Calculated properties

Zr₂HfNbSe₈ [No. 12] was studied in rVV10, where its electronic density of states near the Fermi level (within about 0.4 eV) equals 0.372 states/eV per atom.
Within r2SCAN+rVV10, Co₂PdPtNi₈ [No. 12] is found to have an electronic density of states near the Fermi level (within about 0.4 eV) of 1.013 states/eV per atom, a spin polarization ratio near the Fermi energy of -73.59 % and a maximum local spin moment of 2.057 μB.
WRhO4 [Cmmm] was studied in DFT-HSE06, where its electronic density of states near the Fermi level (within about 0.4 eV) equals 0.138 states/eV per atom.
ZrWCoSi₂ [No. 22] was studied in DFT-HSE06, where its electronic density of states near the Fermi level (within about 0.4 eV) equals 0.333 states/eV per atom, its spin polarization ratio near the Fermi energy equals 0.06 % and its maximum local spin moment equals 2.027 μB.
Within DFT-PBEsol, CaZr₂Ir₂ [No. 69] is found to have an electronic density of states near the Fermi level (within about 0.4 eV) of 0.649 states/eV per atom and an ω_max(Γ) of the simulation cell of 270.9 cm^-1.
Within DFT-HSE06, PtNiAgAl₃ [No. 99] is found to have an electronic density of states near the Fermi level (within about 0.4 eV) of 0.246 states/eV per atom.
Au [No. 225] was studied in HSEsol, where its electronic density of states near the Fermi level (within about 0.4 eV) equals 0.235 states/eV per atom.
Within TM, Nb5VAl2 [I4/mmm] is found to have an electronic density of states near the Fermi level (within about 0.4 eV) of 0.738 states/eV per atom and an energy of mixing ΔE_mix (reference states: V₃Al and Nb₃Al, both in space group P4/mmm) of 26.33 meV per atom.
Ti4SiC3 [Pm-3m] was studied in DFT-PBEsol, where its electronic density of states near the Fermi level (within about 0.4 eV) equals 0.205 states/eV per atom, its G_VRH equals 124.7 GPa, its Young's modulus (Voigt–Reuss–Hill average) equals 311.4 GPa, its ω_max(Γ) of the simulation cell equals 643.6 cm^-1, its energy of mixing ΔE_mix (reference states: TiC and TiSi, both in space group Fm3̄m) equals 367.3 meV per atom and its Hill-averaged Poisson ratio equals 0.248.
Within LAK, CuAuMg₆Zn₄ [No. 44] is found to have an electronic density of states near the Fermi level (within about 0.4 eV) of 0.231 states/eV per atom.
magnetite (Fe3O4) [Fd-3m] (at 20 GPa) was studied in AM05, where its electronic density of states near the Fermi level (within about 0.4 eV) equals 0.974 states/eV per atom and its spin polarization ratio near the Fermi energy equals -78.07 %.
Within HISS, WCoNiSi₃ [No. 25] is found to have an electronic density of states near the Fermi level (within about 0.4 eV) of 0.379 states/eV per atom.
Within AM05, Cu₂GeSe₃ [No. 157] is found to have an electronic density of states near the Fermi level (within about 0.4 eV) of 0.467 states/eV per atom.
Within DFT-PBEsol, TaAgPd [Ama2] is found to have an electronic density of states near the Fermi level (within about 0.4 eV) of 0.522 states/eV per atom, a G_VRH of 68.05 GPa, a Young's modulus (Voigt–Reuss–Hill average) of 183.6 GPa, an ω_max(Γ) of the simulation cell of 203.0 cm^-1, an energy of mixing ΔE_mix (reference states: TaPd₂ and TaAg₂, both in space group Cmcm) of -30.01 meV per atom and a Hill-averaged Poisson ratio of 0.349.
Within v2-sregTM, In5AlP4Bi2 [P3m1] is found to have an electronic density of states near the Fermi level (within about 0.4 eV) of 0.164 states/eV per atom.
MnTe₅ [No. 10] was studied in DFT-PBEsol, where its electronic density of states near the Fermi level (within about 0.4 eV) equals 0.445 states/eV per atom and its maximum local spin moment equals 3.789 μB.